Au4Cd3Nb (P4/mmm) by PET-MAD-S 1.6 (machine-learned potential) (remark: without LO-TO splitting) → highest optical phonon frequency at Γ 179 cm⁻¹
AlCr2V3 (P4/mmm) by HSE (remark: without LO-TO splitting) → highest optical phonon frequency at Γ 373 cm⁻¹
Mg2CdSnSe4 (C2) by HSE → calculated band-gap energy 0.00 eV
As2Sr3 (R-3c) by PET-OMat-S (machine-learned potential) → compression modulus 30 GPa
Al3InN6Y2 (P1) by PET-OMAD-S (machine-learned potential) → compression modulus 150 GPa
Ti3Ni13 (P-6m2) by PBEsol+DMFT → largest persistent d-electron local moment in the paramagnet 0.373 Bohr magnetons, largest equal-time local magnetic moment of any d shell 1.615 Bohr magnetons, ratio of the quasiparticle effective mass to the band mass 1.675
Mn3Ge (Pm-3m), spins up-up-down by LDA → volume 11.5 Å³/atom
Ge7Si (P-4m2), uniaxial ε_[001] = +3%, ε⊥ = 0 by AM05 → E_strained − E_unstrained 7.160 meV per atom, uniaxial tensile stress (negative in compression) 3.255 GPa
HfTi2S4Se2 (P-3m1), on the lattice of HfZr2S4Se2 by rev-vdW-DF2 → calculated direct gap Eg,dir 0.260 eV
BiGa4Nb4Sb3 (I4mm) by r²SCAN → volume 19.6 Å³/atom
Cd2MgTe4Zn (R3m), R3m chemical order, 10% hetero-pairs by HSE → heat of formation -0.69 eV atom⁻¹
Ti3Fe4Sn (P4/mmm) by SevenNet-l3i5 (machine-learned potential) → heat of formation -0.38 eV atom⁻¹
HfNi2Si2 (I4/mmm), [110] axis strained uniaxially by -0.5% by SG4 → DOS near EF (about ±0.2 eV) 0.533 states/eV per atom, E_strained − E_unstrained 0.234 meV per atom, uniaxial tensile stress (negative in compression) -1.120 GPa
CuPdSn6 (P-1) by PET-OMat-S (machine-learned potential) → compression modulus 55 GPa
Ge2UZn2 (I4/mmm) by GGA-PBEsol → DOS near EF (about ±0.2 eV) 1.178 states/eV per atom, spin polarization near EF 67.40 %, maximum spin magnetic moment on a single atom 1.984 Bohr magnetons
Hf2NbS8Zr (P3m1), [1-100] axis strained uniaxially by +0.8% by vdW-DF2 → DOS near EF (about ±0.4 eV) 0.238 states/eV per atom